DFT results

According to DFT-LDA, ordered Ta0.75Nb0.25C (space group Pm-3m) (remark: doubtful: it includes the strain energy of another functional's geometry) has a ΔE_mix vs. Fm-3m NbC and Fm-3m TaC of -1.471 meV atom⁻¹.